Simulation summary

Formula; Symmetry; Theory; Result
Cs2PSe5; P-1; r2SCAN+rVV10; "electron effective mass along a direction 17° from [100] 0.61 m_0; me* (13° from [01−1]) 1.7 m_0; me* (19° from [1−1−1]) 9.0 m_0"
NaBe₂InF₈; C2/m; r²SCAN; "effective electron mass in the b direction 0.75 m_0; electron effective mass along a direction 3° from [100] 0.81 m_0; conduction-band effective mass at 3° from the normal to the (001) plane 1.2 m_0"
Ag₂MnGeTe₄; Pmn2₁; r2SCAN+rVV10; "electron mass parallel to the a-axis 0.41 m_0; electron mass parallel to the c-axis 0.50 m_0; effective electron mass in the b direction 1.3 m_0"
AcGeSbO₆; P-31c; r²SCAN; "electron eff. mass (ab plane) 0.39 m_0; electron mass parallel to the c-axis 0.46 m_0"
C₈H₈HoNO₉; P-1; r2SCAN+rVV10; "me* (11° from [011]) 8.7 m_0; electron effective mass along a direction 11° from [100] 22 m_0"
Cd₄TeS₃; R3m; r2SCAN+rVV10; "electron eff. mass (ab plane) 0.12 m_0; electron mass parallel to the c-axis 0.15 m_0"
KNbB₂O₆; Pmn2₁; r²SCAN; "effective electron mass in the b direction 0.89 m_0; electron mass parallel to the c-axis 2.0 m_0; electron mass parallel to the a-axis 3.2 m_0"
α-yttrium pyrosilicate; -; r²SCAN; "conduction-band effective mass at 8° from the c axis 0.65 m_0; electron effective mass along a direction 31° from [100] 0.73 m_0; electron effective mass at 29° from the normal to the ac plane 0.78 m_0"
RbTlV₂Cl₈; R-3; r2SCAN+U+rVV10; "electron eff. mass (ab plane) 14 m_0; electron mass parallel to the c-axis 16 m_0"
Cs₃Ge₂Br₄Cl₃; Imm2; r2SCAN+rVV10; "electron mass parallel to the c-axis 0.081 m_0; electron mass parallel to the a-axis 1.1 m_0"
La2NpN4; Pbam; r²SCAN; "electron mass parallel to the c-axis 0.84 m_0; electron mass parallel to the a-axis 1.0 m_0; effective electron mass in the b direction 8.5 m_0"
LiCuPtO₄; Imma; r²SCAN; "electron mass parallel to the a-axis 3.4 m_0; effective electron mass in the b direction 18 m_0; electron mass parallel to the c-axis 27 m_0"